Simulation summary

Calculations on Sr$_2$SnSiGe (space group Pm, monoclinic) with GGA-PBEsol yield a bulk modulus B of 45 GPa. Calculations on Si2Ge3C (space group Cm) with PET-OMAD-S (machine-learned potential) yield a lowest optical phonon frequency at Γ (imaginary shown as negative) of 89.33 cm-1. Calculations on Ti2Nb2N3 (space group I4/mmm) with GGA-PBEsol (remark: without LO-TO splitting) yield an ω$_{max}$(Γ) of 622 cm-1. Calculations on Mg3N2 (space group P63/mmc) with r2SCAN+D3(BJ) yield a calculated minimum direct band gap of 2.024 eV. In the lab, Mg3N2 (anti-bixbyite, Ia-3) shows a band gap of 2.8 eV. With GGA-PBEsol, we obtain for Li$_2$CdSiSe$_2$Te$_2$ (space group C2, monoclinic) a cell volume per atom of 26.3 Å^3/atom. Calculations on W$_4$S$_3$Se$_5$ (space group P3m1, trigonal) (biaxially strained by -1.2% in the (0001) plane) with r2SCAN+D3(BJ) yield an energy relative to the unstrained structure of 4.793 meV atom⁻¹ and a direction-averaged in-plane stress σ$_{ip}$ (positive for tension) of -3.343 GPa. Calculations on CoGeSTe (space group Cm, monoclinic) with GGA-PBEsol yield a mass density of 6.371 g/cm³, an avg. NN distance r$_{NN}$ of 2.354 Å, a lattice parameter along the a axis of 6.427 Å, a cell length b of 3.681 Å, a c lattice constant of 13.00 Å and a β (conventional cell) of 99.08 deg. Calculations on 4H-Ag (space group P63/mmc) (+1% biaxial strain in the (0001) plane) with r²SCAN yield an out-of-plane strain normal to (0001) of -0.809 %. With r²SCAN, we obtain for B1 magnesium oxide (biaxially strained by +1.2% in the (110) plane) a mass density of 3.557 g/cm³, an avg. NN distance r$_{NN}$ of 2.106 Å, a minimum first-shell coordination distance d$_{min}$ of Mg of 2.106 Å, a first-shell Mg bond distance (max.) of 2.123 Å and an out-of-plane strain normal to (110) of -0.435 %. Experiment gives unstrained MgO (periclase, Fm-3m) a density of 3.58 g/cm³ (298 K). With HSE12s, we obtain for Co2CuAl3 (space group Cmmm) a calculated E$_g$ of 0.00 eV. Calculations on cesium titanium iodide double perovskite with BLYP yield a cell volume per atom of 50.2 Å^3/atom. Calculations on B$_2$PAs (space group P$\bar{4}$m2, tetragonal) (-1.2% [100] uniaxial strain) with GFN1-xTB (tight binding) yield an energy relative to the unstrained structure of 1.856 meV atom⁻¹ and an axial stress under uniaxial loading (tensile positive) of -4.004 GPa.